DFT results

* monoclinic Hf5ScN4 (space group No. 12), pair: Hf Sc: a learned potential minimum MLIP antisite pair formation energy (cells relaxed with the MLIP, not with DFT) 0.13 eV, ΔE of the lowest-energy other atomic arrangement vs. the reference crystal by machine-learning force field (minimal cells, or any cell if clearly more stable than the reference, MLFF-relaxed and not DFT-relaxed) 16 meV per atom
* cubic Li2NaSb (space group No. 225), pair: Li Na: a learned potential minimum MLIP antisite pair formation energy (cells relaxed with the MLIP, not with DFT) 0.42 eV, ΔE of the lowest-energy other atomic arrangement vs. the reference crystal by machine-learning force field (minimal cells, or any cell if clearly more stable than the reference, MLFF-relaxed and not DFT-relaxed) 119 meV per atom
* tetragonal SnIn2ZnP4 (space group No. 121), pair: Sn Zn: a learned potential minimum MLIP antisite pair formation energy (cells relaxed with the MLIP, not with DFT) 0.93 eV, ΔE of the lowest-energy other atomic arrangement vs. the reference crystal by machine-learning force field (minimal cells, or any cell if clearly more stable than the reference, MLFF-relaxed and not DFT-relaxed) 1 meV per atom
* MnRuAs (space group P-62m), pair: Mn Ru: a learned potential minimum MLIP antisite pair formation energy (cells relaxed with the MLIP, not with DFT) 0.87 eV, ΔE of the lowest-energy other atomic arrangement vs. the reference crystal by machine-learning force field (minimal cells, or any cell if clearly more stable than the reference, MLFF-relaxed and not DFT-relaxed) 91 meV per atom